Calculated properties

Task: estimate the PBE result for orthorhombic MgZnSSe in Pmm2, #25 (uniaxial strain ∥ [001]: +2%).
Answer: electron effective mass 0.18 electron masses

Task: estimate the PBE result for rhombohedral BaSc2SnO6 in R32, #155.
Answer: electron effective mass 0.40 electron masses

Task: estimate the LDA result for cubic titanium orthosilicate in F-43m, #216.
Answer: electron effective mass 3.66 electron masses

Q: What does PBE give for tetragonal NaCa2Nb3O10 in P4/mmm, #123?
A: The electron effective mass is 0.47 electron masses.

Q: What does PBE give for Sr2HfSnO6 in I4/m (at 6 GPa)?
A: The electron effective mass is 0.39 electron masses.

Experiment gives Ga2O3 (β, C2/m) an electron mass of 0.284 m_e (single crystal, 300 K, isotropic, no detectable anisotropy, n-type, optical Hall effect).
Q: What does PBEsol give for Ga2O3 in Pbcn (+2.4% biaxial strain in the (001) plane, other dimensions held)?
A: The electron effective mass is 0.18 electron masses.

Task: estimate the PBE result for orthorhombic zinc germanium dinitride in Pna21, #33.
Answer: electron effective mass 0.17 electron masses

Q: What does WC give for monoclinic HfO2 in P21/c (at 9 GPa)?
A: The electron effective mass is 1.47 electron masses.

Task: estimate the PBEsol result for β-GaAlO3 (+1.8% shear, axes [001] and [010]).
Answer: electron effective mass 0.32 electron masses

Q: What does r²SCAN give for Cs3Bi2Br9 in P-3m1?
A: The electron effective mass is 0.42 electron masses.

Q: What does PBE give for Y2GeSiO7 in Cm?
A: The electron effective mass is 0.48 electron masses.

Task: estimate the PBEsol result for rhombohedral Sc2In2AlN5 in R3m, #160 (uniaxial strain ∥ [0001]: -2.25%, transverse dimensions constant).
Answer: electron effective mass 0.42 electron masses

Measurements on SiO2 (amorphous) find an electron mass of 0.5 m_e (film, tunnelling effective mass, thermally grown thin oxide, Fowler-Nordheim tunnelling).
Task: estimate the r²SCAN result for SiO2 in Imma (+0.8% biaxial strain in the (100) plane).
Answer: electron effective mass 0.62 electron masses

Q: What does PBEsol give for B5NP4 in Cm?
A: The electron effective mass is 0.37 electron masses.

Q: What does PBEsol give for monoclinic NaLiMn2O4 in P2, #3?
A: The electron effective mass is 1.63 electron masses.

Task: estimate the PBEsol result for monoclinic magnesium titanium trioxide in C2/m, #12 (+2% (001) biaxial strain).
Answer: electron effective mass 4.67 electron masses